r2SCAN meta-GGA predicts that Hf2Ni4AlSi3 (P-4m2) has a per-atom electron population of the occupied Si(3p) states of 3.1 and an occupied Si 3p band centre relative to E_F of -4.08 eV.
r²SCAN+rVV10 gives C6H15ClN2S (P-1) a per-atom electron population of the occupied C(2p) states of 2.9, a band center ε_2p − E_VBM of occupied C states of -5.52 eV, a per-atom electron population of the occupied H(1s) states of 0.6, a band center ε_1s − E_VBM of occupied H states of -5.58 eV, a per-atom electron population of the occupied N(2p) states of 3.2 and a band center ε_2p − E_VBM of occupied N states of -6.51 eV.
r2SCAN meta-GGA gives Sc6CO2N3 (C2/m) a per-atom electron population of the occupied N(2p) states of 4.3 and an occupied N 2p band centre relative to E_F of -4.09 eV.
r²SCAN+rVV10 predicts that C44H32O2P2 (C2) has a per-atom electron population of the occupied C(2p) states of 2.9, a band center ε_2p − E_VBM of occupied C states of -4.83 eV, a per-atom electron population of the occupied H(1s) states of 0.7, a band center ε_1s − E_VBM of occupied H states of -5.94 eV, a per-atom electron population of the occupied P(3p) states of 2.4 and a band center ε_3p − E_VBM of occupied P states of -3.40 eV.